First-principles data

Calculations on interstitial oxygen close to the interface of a-Al2O3 on 1L MoS2 (0.2 Å into the monolayer MoS2 from interface 1, bonded to 1 S at charge 0, bonded to 1 Al + 1 S at charge -2) with HSE06+D3(BJ) (remark: one site in one model; one charge is only metastable; includes a wider rearrangement of the stack; not converged with the cell's size; this method missed its lab check) yield a defect level (0/-1) above the valence band edge of monolayer MoS2 of 2.13 eV, a depth of the (0/-1) trap level below the conduction band edge of monolayer MoS2 of -0.01 eV, an E(0/-1) − EV, with EV of amorphous Al2O3 of 2.67 eV, an Ec − E(0/-1), amorphous Al2O3 of 2.77 eV, a defect level (-1/-2) above the valence band edge of monolayer MoS2 of 2.23 eV and a depth of the (-1/-2) trap level below the conduction band edge of monolayer MoS2 of -0.11 eV.

Calculations on V_S near the h-BN/1L-MoS2 interface (within 1L MoS2, 1.5 Å away from interface no. 1) with r2SCAN+rVV10 (remark: one site in one model; the defect moves or rebonds away from this site; includes a wider rearrangement of the stack; a broken-symmetry spin state; the same calculation in HSE06 missed its lab check) yield a defect level (0/-1) above the valence band edge of monolayer MoS2 of 1.35 eV.